Computed values

DFT (r2SCAN) predicts that Hf2 N1 Sn1 Zr1 in Cmcm, #63 has a bulk modulus of 154 GPa.

r2SCAN+rVV10 predicts that MgCdSe2 in Pna21 has a density of 4.51 g/cm³, an energy above competing phases of 9 meV/atom and a cohesive energy of 3.22 eV/atom.